Simulation summary

| compound | symmetry | case | method | result |
|---|---|---|---|---|
| Sn2AsF | Pmn21 | - | rev-vdW-DF2 | volume 25.4 Å³ per atom |
| Cd2SbVAs4 | Pmm2 | - | r2SCAN | volume 27.0 Å³ per atom |
| AuInSn | Cm | +2% biaxial strain in the (001) plane | PBEsol | density of states within about 0.2 eV of the Fermi energy 0.331 states/eV per atom; E(ε) − E(0) 5.560 meV/atom; average of the two in-plane principal stresses (tension taken as positive) 1.834 GPa |
| B2 NiAl | Pm-3m | -2% uniaxial strain along [110] | EAM (force field) | E(ε) − E(0) 2.250 meV/atom; σ_uniaxial (tensile > 0) -3.127 GPa |